Calculated properties

[HSE06 on r2SCAN geometries] Ga-Zn-O in the amorphous phase (Ga:Zn at. ratio 5:1), Ga atom (neighbours O at 1.84, 1.85 and 1.86 Å; H at 1.58 Å; nearest metal Ga at 3.00 Å; 1.58 Å from the defect) at interstitial H (charge -1; as H on metal; nearest metals Ga at 1.6 Å, Zn at 1.9 Å, Ga at 3.0 Å, Ga at 3.2 Å and Ga at 3.2 Å) (remark: such values missed their lab check; a learned potential made the glass; usually not the lowest form at this charge): C_Q(⁷¹Ga) = -5.2 MHz, electric field gradient asymmetry parameter = 0.85